Calculated properties

Formula, System, Method, Remark, "Mean ICOHP per H-O bond, added H with 1 O neighbors [eV]", "Mean ICOBI per H–O bond, added H with 1 O neighbors"
restructured a-SiO₂ with OH groups after adsorption of 1.4 HCl molecules per nm², 1.45 nm² cell, r2SCAN+rVV10, "a rebuilt layer, which a real surface needn't reach; from a provisional projection; one patch of a glass that a learned potential made", -9.30, 0.77
rearranged clean β-Ga₂O₃(010) + 10.2 adsorbed HF per nm², 1.37 nm² cell, r2SCAN+rVV10, "a rebuilt layer, which a real surface needn't reach; from a provisional projection", -9.24, 0.73
initially clean (10-10) facet of wurtzite-phase ZnO with HCl adsorbed to an areal density of 6.0 × 10¹⁴ cm⁻², 1.34 nm² cell, r2SCAN+rVV10, from a provisional projection, -9.28, 0.77
initially clean m-HfO₂(001) with 0.9 HF/nm² adsorbed (rearranged structure), 1.05 nm² cell, r2SCAN+rVV10, from a provisional projection, -9.22, 0.73
"hydroxylated monoclinic ZrO2(-111), with 4.5 bridging OH per nm², after adsorbing 0.8 HF per nm²", 1.33 nm² cell, r2SCAN+rVV10, "a rebuilt layer, which a real surface needn't reach; from a provisional projection", -9.10, 0.78
restructured a-InGaZnO₄ with OH groups after adsorption of 5.2 HF molecules per nm², 1.16 nm² cell, r2SCAN+rVV10, "a rebuilt layer, which a real surface needn't reach; from a provisional projection; one patch of a glass that a learned potential made", -8.81, 0.69
"HCl-adsorbed anatase TiO₂(101) (1.7 HCl/nm², initially bare)", 1.16 nm² cell, r2SCAN+rVV10, from a provisional projection, -9.22, 0.76
"hydroxylated (0001) surface of α-Al₂O₃, carrying 15.3 bridging OH per nm², with 5.8 HF per nm² adsorbed", 1.37 nm² cell, r2SCAN+rVV10, "a rebuilt layer, which a real surface needn't reach; from a provisional projection", -9.20, 0.77